[RPBE//rev-vdW-DF2] the reaction Al(N(CH3)3)* → Al* + N(CH3)3* on Al/Rh-terminated RhAl(110) (remark: this method puts whole depositions too far uphill): reaction energy (each species adsorbed separately) = 0.79 eV
[RPBE on rescaled r²SCAN geometries] cubic titanium mononitride [Fm-3m], interstitial F diffusion (remark: not checked against measurements): migration barrier for diffusion in three dimensions (without zero-point energy) = 0.96 eV, migration barrier for diffusion in three dimensions (with zero-point energy from r2SCAN) = 0.93 eV
[HSE06 on r²SCAN+rVV10 geometries] a free-standing (100) film of 6 cation layers cut from non-polar orthorhombic (Pbcn) ZrO2, indexed on a 5.0 × 5.6 × 5.2 Å cell, in-plane lattice relaxed, with areas as cut, bare (remark: not checked against measurements; the Pbcn crystal isn't quite a minimum; the film left that phase as it relaxed, and what it became depends on the search; the k-mesh can miss a band edge): ionisation energy (face with the higher vacuum level) = 8.30 eV, ionisation energy (face with the lower vacuum level) = 8.05 eV, electron affinity (face with the higher vacuum level) = 3.41 eV, electron affinity (face with the lower vacuum level) = 3.16 eV, calculated band gap (counting any surface states) = 4.88 eV
[r2SCAN] Mo3Si [Pm-3n], interstitial H, another low site, H next to 3 Mo and 1 Si, 1.75 Å from the nearest ideal Si site: Bader charge of H = -0.53 e, Bader volume of H = 3.5 Å³
[rev-vdW-DF2] F diffusing outward at the Si-terminated (111) surface of TiSi2 in the C54 structure, axes a < b < c, 1.5 F atoms/nm², from its most stable site up to 2.15 Å deep to that on the surface (remark: not checked against measurements; the clean surface is partly reconstructed): overall barrier (without zero-point energy) = 0.02 eV, zero-point correction to the barrier = -0.01 eV, rate prefactor (300 °C) = 5.1e+12 s⁻¹
[rev-vdW-DF2//r²SCAN+rVV10] HBr adsorption complex on hydroxylated rutile SnO2(110) (4.7 terminal OH/nm², 4.7 bridging OH/nm²), not dissociated, surface concentration 0.78E14 cm-2 (remark: not checked against measurements; depends on the slab's thickness; at best metastable, as a reacted form is lower in r2SCAN+rVV10): adsorption energy (negative if bound) = -0.29 eV
[PBE0-D3(BJ)] gas-phase reaction Al(N(CH3)2)2I → Al(N(CH3)2)2 + I (remark: not checked against measurements): reaction enthalpy at 298 K = 352.0 kJ/mol, reaction entropy at 298 K and 1 bar = 135 J/(mol K)
[scalar-relativistic r²SCAN] free pair of neutral vanadium and iodine atoms, lowest-energy state found, zero impact parameter, as a function of c.m. collision energy (remark: not checked against measurements; r2SCAN's free V atom has a configuration that isn't the lowest in CCSD(T)): distance of closest approach (at 1 eV) = 1.929 Å, distance of closest approach (at 3 eV) = 1.847 Å, distance of closest approach (at 10 eV) = 1.670 Å, distance of closest approach (at 30 eV) = 1.434 Å, distance of closest approach (at 100 eV) = 1.137 Å
[PBEsol on r²SCAN+rVV10 geometries] slab model of the orthorhombic Pca21 Hf0.5Zr0.5O2 (011) surface (free-standing, 8 cation layers), polar axis c, Hf and Zr in alternate planes, at -1.5% biaxial strain, bare, faces named by its polarization as cut (remark: not checked against measurements): energy of the equally strained crystal that it was cut from relative to the bulk monoclinic (P21/c) phase without strain = 69.8 meV per cation
[CCSD(T)//ωB97X-D3(BJ)] gaseous SF3Cl, name: chlorotrifluorosulfur (remark: not checked against measurements): vertical ionization energy = 12.24 eV, adiabatic ionization energy (the cation is in loosely held pieces) = 10.31 eV, vertical electron affinity = 0.43 eV, anion vertical detachment energy = 4.27 eV
[r²SCAN + Boltzmann transport with a constant relaxation time] perovskite Ti3AlC, cell and coordinates from the r²SCAN meta-GGA (remark: this method missed its lab check on Hall coefficients for a constant mean free path; the lattice has imaginary phonons at 295 K in one or more functionals): ordinary weak-field Hall coefficient at 295 K (negative if electron-like) = 1.94 ×10⁻¹⁰ m³/C
[RPBE at r²SCAN's lattice] InGaZnO4 [P2/m], interstitial N, Ga and Zn ordered in rows, charge +2, C1 symmetry, local vibrational mode: the highest of 3 found about its light atoms (remark: its lab check passed, but had no case like this; further local modes may be missing): harmonic wavenumber = 1142 cm-1